| crystal | functional | remark | result |
|---|---|---|---|
| tetragonal La2Pd2O5 (100) covered by trigonal TiTe2 (0001) | r2SCAN+rVV10 | this method failed a lab check: work of separation | ideal work of separation 0.414 J m⁻² |
| Pnma GeSe(100) on P42/mnm MnF2(110) | r2SCAN+rVV10 | - | ideal work of separation 0.379 J m⁻²; shortest nearest-neighbor distance across the interface 2.60 Å; dipole potential step across the interface -0.379 eV |
| P-6m2 WN(10-10) on P4mm PbTiO3(100) | r2SCAN+rVV10 | this method failed a lab check: work of separation | ideal work of separation 1.33 J m⁻² |
| fcc Au (100) covered by cubic Ir (100), fit 2 | r2SCAN+rVV10 | - | ideal work of separation 3.56 J m⁻²; shortest nearest-neighbor distance across the interface 2.70 Å; contact potential difference (CPD) 0.665 eV |
| Pnma GeSe(001) on Pbca HfO2(010) | r2SCAN+rVV10 | - | ideal work of separation 0.531 J m⁻²; shortest nearest-neighbor distance across the interface 1.93 Å; dipole potential step across the interface 0.0502 eV |
| cubic Dy2O3 (110) covered by fcc Al (100) | r2SCAN+rVV10 | this method failed a lab check: work of separation | ideal work of separation 1.27 J m⁻² |
| orthorhombic Ba2PdF6 (100) covered by trigonal Ag2F (01-11) | r2SCAN+rVV10 | this method failed a lab check: work of separation | ideal work of separation 0.942 J m⁻² |
| M'-GdTaO4 (010) covered by fcc Cu (111) | r2SCAN+rVV10 | this method failed a lab check: work of separation | ideal work of separation 0.744 J m⁻² |
| tetragonal CuInS2 (110) covered by antifluorite K2Te (110) | r2SCAN+rVV10 | - | ideal work of separation 0.751 J m⁻²; shortest nearest-neighbor distance across the interface 2.84 Å; dipole potential step across the interface -2.08 eV |
| P-3m1 Ti2O(0001) on Im-3m W(111), fit 2 | r2SCAN+rVV10 | - | ideal work of separation 4.80 J m⁻²; shortest nearest-neighbor distance across the interface 2.39 Å; contact potential difference (CPD) 0.412 eV |
| I-42d ZnGeAs2(100) on Cmcm Sr3Sn2O7(100) | r2SCAN+rVV10 | - | ideal work of separation 0.980 J m⁻²; shortest nearest-neighbor distance across the interface 1.84 Å; dipole potential step across the interface 2.36 eV |
| orthorhombic Li2PdO2 (001) covered by rock-salt CdO (100) | r2SCAN+rVV10 | - | ideal work of separation 1.04 J m⁻²; shortest nearest-neighbor distance across the interface 1.93 Å; dipole potential step across the interface 0.427 eV |